Simulation summary

Calculations on monoclinic NaTeO2Br (space group P2_1/m, no. 11) with r²SCAN yield a m_e*[010] of 0.46 m₀, an effective mass m_n* for electrons 2° away from the c axis of 2.5 m₀ and a conduction-band effective mass 2° off the bc-plane normal of 23 m₀. Calculations on orthorhombic KNb3O6(TeO3)2 (space group Pbcm, no. 57) with r²SCAN yield an electron effective mass along the c axis of 0.55 m₀, a m_e*[010] of 7.2 m₀ and an electron mass parallel to the a-axis of 12 m₀. Calculations on tetragonal BaCuAsS4 (space group I-4, no. 82) with r²SCAN+rVV10 yield an effective mass of conduction electrons within the a–b plane of 1.3 m₀ and an electron effective mass along the c axis of 2.3 m₀. With r²SCAN+rVV10, we obtain for tetragonal Cs2NbI4Cl2 (space group I4/mmm, no. 139) an effective mass of conduction electrons within the a–b plane of 2.8 m₀ and an electron effective mass along the c axis of 2.0 m₀.